With MACE-MPA-0 (machine-learned potential), we obtain for orthorhombic PdNiGeSi (Pmn2$_{1}$) a wavenumber of the lowest-lying optical phonon at the Brillouin zone centre (negative if imaginary) of 88.35 cm-1.
Calculations on orthorhombic TiPd$_{2}$Ag (Pmmn) with PBE yield a wavenumber of the lowest-lying optical phonon at the Brillouin zone centre (negative if imaginary) of 91.87 cm-1.
With PBE, we obtain for trigonal ordered ZnSe$_{0.5}$Te$_{0.5}$ (P3m1) a wavenumber of the lowest-lying optical phonon at the Brillouin zone centre (negative if imaginary) of 44.33 cm-1.
Calculations on orthorhombic YSc$_{2}$N$_{3}$ (Immm) with r²SCAN yield a wavenumber of the lowest-lying optical phonon at the Brillouin zone centre (negative if imaginary) of 144.3 cm-1.
With PBEsol, we obtain for orthorhombic VMnB$_{2}$ (Amm2) a wavenumber of the lowest-lying optical phonon at the Brillouin zone centre (negative if imaginary) of 258.0 cm-1.
Calculations on orthorhombic ordered W$_{0.75}$Mo$_{0.25}$Si$_{2}$ (Cmmm) with PBEsol yield a wavenumber of the lowest-lying optical phonon at the Brillouin zone centre (negative if imaginary) of 118.9 cm-1.
With PBE, we obtain for tetragonal ordered AlP$_{0.8}$As$_{0.2}$ (I-4) a wavenumber of the lowest-lying optical phonon at the Brillouin zone centre (negative if imaginary) of 138.0 cm-1, a one-third of the trace of the high-frequency dielectric tensor of 8.417 and a zero-frequency electronic refractive index (directional average) of 2.901.
With MEAM (force field), we obtain for rhombohedral iron palladium (FePd) (R-3m) a wavenumber of the lowest-lying optical phonon at the Brillouin zone centre (negative if imaginary) of 90.83 cm-1.
Calculations on Sn3GeSi2 (Imm2) with PET-OMAD-S (machine-learned potential) yield a wavenumber of the lowest-lying optical phonon at the Brillouin zone centre (negative if imaginary) of 45.42 cm-1.
With MEAM (force field), we obtain for orthorhombic MnFeCoNi (Pmm2) a wavenumber of the lowest-lying optical phonon at the Brillouin zone centre (negative if imaginary) of 120.9 cm-1.
With PET-OMat-S+D3(BJ) (machine-learned potential), we obtain for InGaAsBi (R3m) a wavenumber of the lowest-lying optical phonon at the Brillouin zone centre (negative if imaginary) of 30.82 cm-1.
Calculations on tetragonal RuNiAl$_{2}$ (P4/mmm) with MACE-MPA-0 (machine-learned potential) yield a wavenumber of the lowest-lying optical phonon at the Brillouin zone centre (negative if imaginary) of 151.0 cm-1.
With PBE+D3(BJ), we obtain for a sheet of rhombohedral Bi$_{2}$Te$_{2}$S (R-3m) (layer count 1) a wavenumber of the lowest-lying optical phonon at the Brillouin zone centre (negative if imaginary) of 38.13 cm-1.
Calculations on monoclinic LiAsSe$_{2}$ (C2/m) with MACE-MPA-0 (machine-learned potential) yield a wavenumber of the lowest-lying optical phonon at the Brillouin zone centre (negative if imaginary) of 49.38 cm-1.
With MACE-MPA-0 (machine-learned potential), we obtain for trigonal InBP$_{2}$ (P3m1) a wavenumber of the lowest-lying optical phonon at the Brillouin zone centre (negative if imaginary) of 87.02 cm-1.
With MACE-MPA-0 (machine-learned potential), we obtain for hexagonal ordered Ta$_{0.5}$Nb$_{0.5}$C (P-6m2) a wavenumber of the lowest-lying optical phonon at the Brillouin zone centre (negative if imaginary) of 116.6 cm-1.